First-principles data

clean TiN(100) surface, surface Ti atom (bonded to 5 N, and to N of the adsorbate; level with the adsorbate-free surface's top heavy atom; one of 2 alike) beside intact adsorbed Hf(NMe2)4, coverage 0.86 per nm²; PBEsol ΔSCF on r²SCAN+rVV10 geometries (remark: its lab check passed, but had no case like this); Ti 2p3/2 BE shift from the substrate signal: 0.14 eV
clean (001)-oriented C54 TiSi2 surface, surface Ti atom (bonded to H and 7 Si, and to C and Al of the adsorbate; 0.1 Å above the adsorbate-free surface's top heavy atom) beside reacted AlMe2Cl (inserted into a surface bond), coverage 0.64 per nm²; PBEsol ΔSCF on r²SCAN+rVV10 geometries (remark: its lab check passed, but had no case like this; the thin slab distorts; the surface is metastable, as it has a lower form; other products may be lower); Ti 2p3/2 BE shift from the substrate signal: 0.54 eV